Simulation summary

compound	system	theory	remark	relative stability of substitutional Re (energy above the lowest-energy Re state there) [eV]	relative energy of the substitutional Re–vacancy pair on Mo sites, referenced to the most stable Re state there [eV]	ΔE_int for Re (interstitial or interstitialcy, relative to the most stable Re state there) [eV]
interfacial diffusion of Re at the Mo(110)/β-Si3N4(0001) coincidence interface	surface cell ratio 15:2, misorientation 19.5°, ε1 = 3.6% and ε2 = 1.5% in Si3N4	GGA-PBEsol	the same calculation in r2SCAN missed its lab check; an idealized interface	0.00	1.11	1.02